| Crystal | System | Functional | Remark | N-Ti bond length (min) [Å] | Maximum bond distance r_max(N–Ti) [Å] | Surface–adsorbate N–Ta bond length [Å] |
|---|---|---|---|---|---|---|
| clean TiN(100) | surface N atom (bonded to 5 Ti, and to Ta of the adsorbate; level with the adsorbate-free surface's top heavy atom) beside the adsorbed product of the step TaCl5 → TaCl4* + Cl*, coverage 0.86 × 10¹⁴ cm⁻² | r2SCAN+rVV10 | the product may have lower forms | 2.01 | 2.20 | 1.98 |